1. Ag2MgCa3 in P4/mmm: GGA-PBEsol resistivity ρ at 300 K 13.7 μΩ-cm
2. AuSrAs in P63/mmc: r²SCAN modulus of rigidity (Hill average) 36.78 GPa, Young's modulus (Voigt–Reuss–Hill average) 92.50 GPa, elastic stiffness c11 149.3 GPa, elastic stiffness c12 60.90 GPa, elastic stiffness c13 26.36 GPa, elastic stiffness c33 83.50 GPa
3. Ru2YLaGe2Si4 in Amm2: r²SCAN cell volume per atom 18.1 Å³ per atom
4. 8H-carborundum, +1% biaxial strain in the (0001) plane, other dimensions held: HSE12s theoretical smallest valence-to-conduction band gap at the same k-point 3.903 eV [lab value: unstrained SiC (3C, F-43m): smallest direct gap 6.0 eV (298 K)]
5. RhNaO2 in R3m: revTPSS formation energy -1.09 eV per atom
6. In5P2As3 in I-4m2: r²SCAN bulk elastic modulus 62 GPa
7. scandium orthotantalate in C2/m: SevenNet-l3i5 (machine-learned potential) cell volume per atom 14.0 Å³ per atom
8. half-Heusler RhZrSb: QSGW theoretical bandgap energy 1.58 eV
9. ordered PbS0.25Se0.5Te0.25 in P2/m: optB88-vdW (remark: doubtful) effective mass of electrons 0.15 m_e
10. Zn2MnBa2As2O2 in I4/mmm: r²SCAN+rVV10 cell volume per atom 19.0 Å³ per atom
11. ordered Hg0.5Zn0.5Se0.25S0.75 in C2: r²SCAN+D3(BJ)-ATM effective mass of electrons 0.10 m_e
12. hcp Ag in P63/mmc, +4.5% shear strain between [0001] and [11-20]: PET-OMat-S (machine-learned potential) strain energy 2.625 meV/atom, shearing stress 1.064 GPa
13. ZnCaGe in P63/mmc: LDA N(E) within ~0.2 eV of EF 0.199 states/eV per atom
14. HgLi2SiS2Se2 in C2: GGA-PBEsol cell volume per atom 21.8 Å³ per atom
15. SnNb2S3Se3 in P3m1: rVV10 N(E) within ~0.2 eV of EF 0.524 states/eV per atom, modulus of rigidity (Hill average) 25.31 GPa, Young's modulus (Voigt–Reuss–Hill average) 63.24 GPa, elastic stiffness c11 124.3 GPa, elastic stiffness c12 31.85 GPa, elastic stiffness c13 16.54 GPa
16. CoZn3N in P4/mmm, +2% uniaxial strain along [001]: SCAN+rVV10 cell volume per atom 12.3 Å³ per atom